Computed values

Formula; Symmetry; Functional; Remark; Result
I4 Ra1; #2; DFT (PBEsol); -; "hole mass (harmonic mean over directions) 0.993 m_e; shear modulus (Hill average) 5.43 GPa; Young's modulus (Hill average) 14.35 GPa; Poisson's ratio (Hill average) 0.323; longitudinal speed of sound in a polycrystal 1.901 km/s"
NaMg2AlSeS3; Cm; HSE06 hybrid DFT; doubtful; hole mass (harmonic mean over directions) 1.715 m_e